[HSE06] CsCaThF7 (space group Amm2): volume = 19.8 A^3/atom
[r2SCAN+rVV10] C3N (space group R-3m): net magnetization = 0.00 Bohr magnetons per atom
[rev-vdW-DF2] rhombohedral Ag2SeCl6 (space group R-3): formation energy per atom = -0.51 eV/atom
[r²SCAN] orthorhombic thallium iron telluride (TlFe4Te5) (space group Pmm2): formation energy per atom = 0.02 eV/atom
[r2SCAN+rVV10] orthorhombic elemental chlorine (space group Cmce): formation energy per atom = -0.21 eV/atom
[r2SCAN+D4] monoclinic AlICl2 (space group C2/m): formation energy per atom = -1.42 eV/atom
[r²SCAN] trigonal barium cadmium phosphide (BaCd2P2) (space group P-3m1): ρ = 5.47 g cm⁻³, decomposition energy (negative if stable) = -85 meV atom⁻¹, atomisation energy per atom = 2.95 eV/atom
[r²SCAN] orthorhombic Lu-Zr-Cu-Ga compound LuZr2CuGa2 (space group Cmcm), treated as non-magnetic: shear modulus μ = 45 GPa, Young's modulus = 118 GPa